Simulation summary

- Ba2Ag3Al4Ge (barium silver aluminum germanide) (space group P-4m2, #115): r²SCAN volume-specific absorption cross-section σ_abs/V of a small sphere in H₂O (400–700 nm) 20 μm²/μm³, volume-specific absorption cross-section σ_abs/V of a small sphere in H₂O (700–1350 nm) 6.0 μm²/μm³
- Sc4Sb2AsTe (space group P2/m, #10): r²SCAN volume-specific absorption cross-section σ_abs/V of a small sphere in H₂O (400–700 nm) 12 μm²/μm³, volume-specific absorption cross-section σ_abs/V of a small sphere in H₂O (700–1350 nm) 6.5 μm²/μm³
- intermetallic Ba3Sn11 (space group Immm, #71): r²SCAN volume-specific absorption cross-section σ_abs/V of a small sphere in H₂O (400–700 nm) 13 μm²/μm³, volume-specific absorption cross-section σ_abs/V of a small sphere in H₂O (700–1350 nm) 3.8 μm²/μm³
- Y2Rh4Ge3 (yttrium rhodium germanide) (space group Cmce, #64): r²SCAN volume-specific absorption cross-section σ_abs/V of a small sphere in H₂O (400–700 nm) 15 μm²/μm³, volume-specific absorption cross-section σ_abs/V of a small sphere in H₂O (700–1350 nm) 5.5 μm²/μm³
- intermetallic Hf2Pd3In (space group Cmmm, #65): r²SCAN volume-specific absorption cross-section σ_abs/V of a small sphere in H₂O (400–700 nm) 21 μm²/μm³, volume-specific absorption cross-section σ_abs/V of a small sphere in H₂O (700–1350 nm) 6.0 μm²/μm³
- intermetallic ScRh2Al (space group Fm-3m, #225): r²SCAN volume-specific absorption cross-section σ_abs/V of a small sphere in H₂O (400–700 nm) 18 μm²/μm³, volume-specific absorption cross-section σ_abs/V of a small sphere in H₂O (700–1350 nm) 4.9 μm²/μm³
- Hf2PtP2 (hafnium platinum phosphide) (space group P63/mmc, #194): r²SCAN volume-specific absorption cross-section σ_abs/V of a small sphere in H₂O (400–700 nm) 13 μm²/μm³, volume-specific absorption cross-section σ_abs/V of a small sphere in H₂O (700–1350 nm) 4.6 μm²/μm³
- Pd5GaP (palladium gallium phosphide) (space group P4/mmm, #123): r²SCAN volume-specific absorption cross-section σ_abs/V of a small sphere in H₂O (400–700 nm) 15 μm²/μm³, volume-specific absorption cross-section σ_abs/V of a small sphere in H₂O (700–1350 nm) 3.1 μm²/μm³
- intermetallic Y2InSn (space group P4/mmm, #123): r²SCAN volume-specific absorption cross-section σ_abs/V of a small sphere in H₂O (400–700 nm) 14 μm²/μm³, volume-specific absorption cross-section σ_abs/V of a small sphere in H₂O (700–1350 nm) 7.2 μm²/μm³
- Ca2InBi3 (space group C2/c): r2SCAN+rVV10 volume-specific absorption cross-section σ_abs/V of a small sphere in H₂O (400–700 nm) 19 μm²/μm³, volume-specific absorption cross-section σ_abs/V of a small sphere in H₂O (700–1350 nm) 4.4 μm²/μm³
- intermetallic Sr3Mg2Pd4 (space group C2/m, #12): r²SCAN volume-specific absorption cross-section σ_abs/V of a small sphere in H₂O (400–700 nm) 33 μm²/μm³, volume-specific absorption cross-section σ_abs/V of a small sphere in H₂O (700–1350 nm) 7.6 μm²/μm³
- intermetallic MgZr5Ir6 (space group Immm, #71): r²SCAN volume-specific absorption cross-section σ_abs/V of a small sphere in H₂O (400–700 nm) 13 μm²/μm³, volume-specific absorption cross-section σ_abs/V of a small sphere in H₂O (700–1350 nm) 4.8 μm²/μm³
- FeNi (space group C2/m): r²SCAN volume-specific absorption cross-section σ_abs/V of a small sphere in H₂O (400–700 nm) 14 μm²/μm³, volume-specific absorption cross-section σ_abs/V of a small sphere in H₂O (700–1350 nm) 4.9 μm²/μm³
- In2ZnPt2PdHf3 (space group Amm2, #38): r²SCAN volume-specific absorption cross-section σ_abs/V of a small sphere in H₂O (400–700 nm) 12 μm²/μm³, volume-specific absorption cross-section σ_abs/V of a small sphere in H₂O (700–1350 nm) 4.5 μm²/μm³
- Y3Rh4Zn (space group R-3m): r²SCAN volume-specific absorption cross-section σ_abs/V of a small sphere in H₂O (400–700 nm) 20 μm²/μm³, volume-specific absorption cross-section σ_abs/V of a small sphere in H₂O (700–1350 nm) 5.6 μm²/μm³
- intermetallic Y2InAl (space group P4/mmm, #123): r²SCAN volume-specific absorption cross-section σ_abs/V of a small sphere in H₂O (400–700 nm) 13 μm²/μm³, volume-specific absorption cross-section σ_abs/V of a small sphere in H₂O (700–1350 nm) 3.2 μm²/μm³
- intermetallic YPdZn (space group Pnma, #62): r²SCAN volume-specific absorption cross-section σ_abs/V of a small sphere in H₂O (400–700 nm) 23 μm²/μm³, volume-specific absorption cross-section σ_abs/V of a small sphere in H₂O (700–1350 nm) 4.7 μm²/μm³
- intermetallic RhPt2Bi4 (space group C2/m, #12): r²SCAN volume-specific absorption cross-section σ_abs/V of a small sphere in H₂O (400–700 nm) 15 μm²/μm³, volume-specific absorption cross-section σ_abs/V of a small sphere in H₂O (700–1350 nm) 3.6 μm²/μm³
- Y3Ag4Si4 (yttrium silver silicide) (space group Immm, #71): r²SCAN volume-specific absorption cross-section σ_abs/V of a small sphere in H₂O (400–700 nm) 17 μm²/μm³, volume-specific absorption cross-section σ_abs/V of a small sphere in H₂O (700–1350 nm) 7.3 μm²/μm³
- Ta3Ni4Si4 (tantalum nickel silicide) (space group Immm, #71): r²SCAN volume-specific absorption cross-section σ_abs/V of a small sphere in H₂O (400–700 nm) 11 μm²/μm³, volume-specific absorption cross-section σ_abs/V of a small sphere in H₂O (700–1350 nm) 5.4 μm²/μm³
- intermetallic LaCu2Zn (space group P63/mmc, #194): r²SCAN volume-specific absorption cross-section σ_abs/V of a small sphere in H₂O (400–700 nm) 25 μm²/μm³, volume-specific absorption cross-section σ_abs/V of a small sphere in H₂O (700–1350 nm) 5.3 μm²/μm³
- Pd8Se2S (space group C2/m, #12): r²SCAN volume-specific absorption cross-section σ_abs/V of a small sphere in H₂O (400–700 nm) 16 μm²/μm³, volume-specific absorption cross-section σ_abs/V of a small sphere in H₂O (700–1350 nm) 5.0 μm²/μm³
- intermetallic BaCa3Pt (space group I4mm, #107): r2SCAN+rVV10 volume-specific absorption cross-section σ_abs/V of a small sphere in H₂O (400–700 nm) 47 μm²/μm³, volume-specific absorption cross-section σ_abs/V of a small sphere in H₂O (700–1350 nm) 6.6 μm²/μm³
- Tl3AuO6 (space group P-1): r²SCAN volume-specific absorption cross-section σ_abs/V of a small sphere in H₂O (400–700 nm) 7.7 μm²/μm³, volume-specific absorption cross-section σ_abs/V of a small sphere in H₂O (700–1350 nm) 1.4 μm²/μm³
- Mg3AgAu (space group C2/m): r²SCAN volume-specific absorption cross-section σ_abs/V of a small sphere in H₂O (400–700 nm) 11 μm²/μm³, volume-specific absorption cross-section σ_abs/V of a small sphere in H₂O (700–1350 nm) 2.6 μm²/μm³
- La2Rh4SnAs3 (lanthanum rhodium tin arsenide) (space group P-4m2, #115): r²SCAN volume-specific absorption cross-section σ_abs/V of a small sphere in H₂O (400–700 nm) 18 μm²/μm³, volume-specific absorption cross-section σ_abs/V of a small sphere in H₂O (700–1350 nm) 6.6 μm²/μm³
- Y2Pd3Ge2 (yttrium palladium germanide) (space group C2/m, #12): r²SCAN volume-specific absorption cross-section σ_abs/V of a small sphere in H₂O (400–700 nm) 16 μm²/μm³, volume-specific absorption cross-section σ_abs/V of a small sphere in H₂O (700–1350 nm) 5.9 μm²/μm³
- Ca2TaIr4Ge3 (calcium tantalum iridium germanide) (space group P-4m2, #115): r²SCAN volume-specific absorption cross-section σ_abs/V of a small sphere in H₂O (400–700 nm) 14 μm²/μm³, volume-specific absorption cross-section σ_abs/V of a small sphere in H₂O (700–1350 nm) 5.1 μm²/μm³
- intermetallic PdCu4Zn (space group C2/m, #12): r²SCAN volume-specific absorption cross-section σ_abs/V of a small sphere in H₂O (400–700 nm) 24 μm²/μm³, volume-specific absorption cross-section σ_abs/V of a small sphere in H₂O (700–1350 nm) 2.7 μm²/μm³
- Cu2La2AsO2Se (space group P4mm, #99): r²SCAN volume-specific absorption cross-section σ_abs/V of a small sphere in H₂O (400–700 nm) 3.4 μm²/μm³, volume-specific absorption cross-section σ_abs/V of a small sphere in H₂O (700–1350 nm) 12 μm²/μm³
- HfZrNiP (hafnium zirconium nickel phosphide) (space group P21/m, #11): r²SCAN volume-specific absorption cross-section σ_abs/V of a small sphere in H₂O (400–700 nm) 14 μm²/μm³, volume-specific absorption cross-section σ_abs/V of a small sphere in H₂O (700–1350 nm) 6.8 μm²/μm³
- intermetallic YScAg6 (space group C2/m, #12): r²SCAN volume-specific absorption cross-section σ_abs/V of a small sphere in H₂O (400–700 nm) 25 μm²/μm³, volume-specific absorption cross-section σ_abs/V of a small sphere in H₂O (700–1350 nm) 6.3 μm²/μm³